DFT results

- zinc-blende ZnS (F-43m), interstitial C: r2SCAN meta-GGA (remark: the spin is unsure; a lower state may be missing) μ_C in the PAW sphere at defect charge state q = +1 0.20 Bohr magnetons, μ_C in the PAW sphere at defect charge state q = -1 0.19 Bohr magnetons